We ran r²SCAN on Hf6ZrIn (space group Amm2, no. 38) and found that its ⟨V_Bader⟩(Hf) is 21.8 Å^3, its ⟨V_Bader⟩(Zr) is 19.7 Å^3 and its ⟨V_Bader⟩(In) is 27.5 Å^3. We ran r²SCAN+rVV10 on Na3CeY3Se8 (space group R-3m, no. 166) and found that its main component V_zz of the EFG tensor at Y is 1.09 ×10²¹ V/m² and its EFG asymmetry parameter η at the Y site is 0.57. We ran r²SCAN+rVV10 on Sr3Ca3As4P2 (space group P-62m, no. 189) and found that its modulus of elasticity in shear is 30.1 GPa, its modulus of elasticity in tension is 75.2 GPa, its lateral contraction ratio ν is 0.25, its mass density is 3.74 g/cm^3, its inverse volume compressibility is 49.9 GPa and its A_U is 0.04. We ran r²SCAN on Sc6Ru5Sb (space group Immm, no. 71) and found that its shortest Sc–Ru bond length is 2.72 Å and its shortest Sc–Sb bond length is 2.92 Å.